Simulation summary

ordered Ga0.125Al0.875N in No. 8, Y incorporated on the Al sublattice, ordered alloy, Wyckoff position 2a, coordinated by 4 N at an average distance of 1.90 Å by HSE (remark: this charge state isn't settled) -> r_min(Y–N), charge state q = 0 2.15 angstrom, Δr(Y) from the lattice site, q = 0 0.06 angstrom